DFT-HSE06 run on a Ga vacancy with added 2 H near the interface of Al2O3 on GaN(0001), 0.8 Å into the GaN from interface 1, the Ga face, (0001), of GaN against Al2O3 (remark: one site in one model; a broken-symmetry spin state) finished: spin-only total magnetic moment of the supercell, charge state +1 = 0.00 Bohr magnetons, largest Hirshfeld atomic magnetic moment, on N, in charge state +1 = -0.77 Bohr magnetons